Simulation summary

At the DFT-r2SCAN level, F3N3Pb2Sn2 (Pmmm) shows a formation energy of -0.7 eV/atom.
According to DFT-r2SCAN, MoNbCN (Pm) has a formation energy of -0.6 eV/atom.
At the PBE+U level, Cs3MnO3 (P2_1/c) shows a formation energy of -1.6 eV/atom.
At the PET-OMat-S (machine-learned potential) level, Au2CuIn3Sn6 (P-3m1) shows a formation energy of 0.0 eV/atom.
At the DFT-PBE level, CdS4Sc2 (I-4) shows a formation energy of -1.3 eV/atom.
At the DFT-PBE level, BiKO6Sn2 (Amm2) shows a formation energy of -1.5 eV/atom.
At the DFT-PBE level, AgBF4 (Cmcm) shows a formation energy of -2.3 eV/atom.
According to PBE+D3(BJ), ordered In0.75Ga0.25S (Pm) has a formation energy of -0.6 eV/atom.
According to DFT (LDA), AlW3 (Fm-3m) has a formation energy of 0.2 eV/atom.
According to DFT-r2SCAN, ordered Al0.6In0.4P0.6Sb0.4 (Cm) (remark: doubtful: it includes the strain energy of another functional's geometry) has a formation energy of -0.4 eV/atom.
At the MACE-MPA-0 (machine-learned potential) level, FeMnNi (Fmm2) shows a formation energy of 0.0 eV/atom.
At the SCAN level, KInSn (F-43m) shows a formation energy of -0.2 eV/atom.
At the SevenNet-0 (machine-learned potential) level, AgLiBeS2 (I-4m2) shows a formation energy of -0.6 eV/atom.
According to optB88-vdW, melonite (nickel ditelluride) has a formation energy of -0.1 eV/atom. Experimentally, it has a formation enthalpy of -21 kcal/mol (298 K).
According to DFT-PBEsol, PbCdTe2 (Pmn21) (remark: doubtful: it includes the strain energy of another functional's geometry) has a formation energy of -0.3 eV/atom.
According to DFT-PBEsol, CNb4O3 (Pmmm) has a formation energy of -1.3 eV/atom.